Calculated properties

Calculations on Si₃C₅ [#215] with GFN1-xTB (tight binding) yield a transverse wave speed cT in a polycrystalline solid of 7.445 km/s and a Debye characteristic temperature from elastic data of 1152 K. Calculations on ordered ZnSe₀.₃₇₅S₀.₁₂₅Te₀.₅ [#119] with PET-OMAD-S (machine-learned potential) yield a transverse wave speed cT in a polycrystalline solid of 2.172 km/s and a Debye characteristic temperature from elastic data of 248.1 K. Calculations on WSi3C4 [P-43m] with PET-OMat-S (machine-learned potential) yield a transverse wave speed cT in a polycrystalline solid of 4.138 km/s and a Debye characteristic temperature from elastic data of 611.9 K. Calculations on Cs3RbAu7Sn2 [R3m] with PET-OMat-S (machine-learned potential) yield a transverse wave speed cT in a polycrystalline solid of 1.159 km/s and a Debye characteristic temperature from elastic data of 121.2 K. Calculations on Ti₄HfRuC₂N₄ [#5] with MACE-MPA-0 (machine-learned potential) yield a transverse wave speed cT in a polycrystalline solid of 4.318 km/s and a Debye characteristic temperature from elastic data of 662.3 K. Calculations on MgCdIn4O8 [F-43m] with GGA-PBEsol yield a transverse wave speed cT in a polycrystalline solid of 2.818 km/s and a Debye characteristic temperature from elastic data of 396.9 K. Calculations on In2Ga4PSb5 [Pm] with SevenNet-l3i5 (machine-learned potential) yield a transverse wave speed cT in a polycrystalline solid of 1.868 km/s and a Debye characteristic temperature from elastic data of 199.3 K. With MACE-MPA-0 (machine-learned potential), we obtain for Ti₃GeN₄O₂ [#1] a transverse wave speed cT in a polycrystalline solid of 3.033 km/s and a Debye characteristic temperature from elastic data of 397.7 K. Calculations on Ti₂Ru₂IrRhAl₂ [#107] with PET-MAD-S 1.6 (machine-learned potential) yield a transverse wave speed cT in a polycrystalline solid of 3.378 km/s and a Debye characteristic temperature from elastic data of 463.2 K. Calculations on OsRu3P8 [C2/m] with PET-OMat-S (machine-learned potential) yield a transverse wave speed cT in a polycrystalline solid of 4.394 km/s and a Debye characteristic temperature from elastic data of 589.4 K. Calculations on Co3AlFe2 [P-3m1] with EAM (force field) yield a transverse wave speed cT in a polycrystalline solid of 2.991 km/s and a Debye characteristic temperature from elastic data of 437.4 K. With GGA-PBEsol, we obtain for ordered Al₂.₅Ga₀.₅N₂P [#157] a transverse wave speed cT in a polycrystalline solid of 4.721 km/s and a Debye characteristic temperature from elastic data of 658.3 K. Calculations on Pd₅Au₃ [#139] with EAM (force field) yield a transverse wave speed cT in a polycrystalline solid of 1.617 km/s and a Debye characteristic temperature from elastic data of 218.2 K. Calculations on Ta₄Nb₂O₁₅ [#8] with MACE-MPA-0 (machine-learned potential) yield a transverse wave speed cT in a polycrystalline solid of 2.600 km/s and a Debye characteristic temperature from elastic data of 365.1 K. With SevenNet-0 (machine-learned potential), we obtain for K₂Na₃CuSb₂ [#160] a transverse wave speed cT in a polycrystalline solid of 1.431 km/s and a Debye characteristic temperature from elastic data of 153.1 K. With GFN1-xTB (tight binding), we obtain for ordered Si₀.₃₇₅Ge₀.₆₂₅ [#215] a transverse wave speed cT in a polycrystalline solid of 3.080 km/s and a Debye characteristic temperature from elastic data of 357.2 K. Calculations on ordered Zn₀.₈Cd₀.₂S₀.₂Se₀.₄Te₀.₄ [#8] with PET-OMat-S (machine-learned potential) yield a transverse wave speed cT in a polycrystalline solid of 2.097 km/s and a Debye characteristic temperature from elastic data of 234.2 K. With MACE-MPA-0 (machine-learned potential), we obtain for GdCoNi₄ [#65] a transverse wave speed cT in a polycrystalline solid of 2.741 km/s and a Debye characteristic temperature from elastic data of 380.0 K. Calculations on Ti₄CoIr₃Sb₄ [#215] with PET-OMat-S (machine-learned potential) yield a transverse wave speed cT in a polycrystalline solid of 2.465 km/s and a Debye characteristic temperature from elastic data of 308.1 K. With PET-MAD-S 1.6+D3(BJ) (machine-learned potential), we obtain for ordered Cd₀.₇₅Zn₀.₂₅Te₀.₅S₀.₅ [#35] a transverse wave speed cT in a polycrystalline solid of 1.794 km/s and a Debye characteristic temperature from elastic data of 198.1 K. Calculations on ordered Hf₀.₅Zr₃.₅C₃N [#12] with PET-OMat-S (machine-learned potential) yield a transverse wave speed cT in a polycrystalline solid of 4.663 km/s and a Debye characteristic temperature from elastic data of 656.2 K. Calculations on CuAg₃SO [#160] with MACE-MPA-0 (machine-learned potential) yield a transverse wave speed cT in a polycrystalline solid of 0.950 km/s and a Debye characteristic temperature from elastic data of 117.1 K. Calculations on CoNiTi₂O₆ [#146] with CHGNet 0.3.0 (machine-learned potential) (remark: not the ground state) yield a transverse wave speed cT in a polycrystalline solid of 2.981 km/s and a Debye characteristic temperature from elastic data of 456.1 K. Calculations on ordered InBr₀.₅I₀.₅ [#12] with GGA-PBEsol yield a transverse wave speed cT in a polycrystalline solid of 1.331 km/s and a Debye characteristic temperature from elastic data of 138.5 K. With Stillinger-Weber (force field), we obtain for ordered Cd₀.₂₅Hg₀.₅Zn₀.₂₅S [#38] a transverse wave speed cT in a polycrystalline solid of 2.096 km/s and a Debye characteristic temperature from elastic data of 243.4 K. With GGA-PBEsol, we obtain for ordered Mg₀.₇₅Zn₀.₂₅F₂ [#71] a transverse wave speed cT in a polycrystalline solid of 3.587 km/s and a Debye characteristic temperature from elastic data of 535.2 K. With GGA-PBEsol, we obtain for ordered Al₀.₇₅Ga₀.₂₅As [#215] a transverse wave speed cT in a polycrystalline solid of 3.131 km/s and a Debye characteristic temperature from elastic data of 364.7 K. With PET-MAD-S 1.6 (machine-learned potential), we obtain for Mg₆AlSn [#187] a transverse wave speed cT in a polycrystalline solid of 2.679 km/s and a Debye characteristic temperature from elastic data of 321.0 K. Calculations on RuRh₃ [#221] with GGA-PBEsol yield a transverse wave speed cT in a polycrystalline solid of 3.874 km/s and a Debye characteristic temperature from elastic data of 538.2 K. Experimentally, Rh0.75Ru0.25 (alloy, Fm-3m) has a Debye temperature of 396.9 K (calorimetric, from 1.4 to 4.2 K data, low-temperature specific heat). With PET-OMat-S (machine-learned potential), we obtain for Ge7Sn3 [Imm2] a transverse wave speed cT in a polycrystalline solid of 2.499 km/s and a Debye characteristic temperature from elastic data of 272.9 K. With PET-OMAD-S+D3(BJ) (machine-learned potential), we obtain for Cs4Pb4BrCl11 [Pm] a transverse wave speed cT in a polycrystalline solid of 1.377 km/s and a Debye characteristic temperature from elastic data of 146.0 K. With EAM (force field), we obtain for Mg3CuAg4 [C222] (remark: doubtful: it relaxed to a cell whose proportions differ from the given one's by over 8%) a transverse wave speed cT in a polycrystalline solid of 1.749 km/s and a Debye characteristic temperature from elastic data of 223.6 K.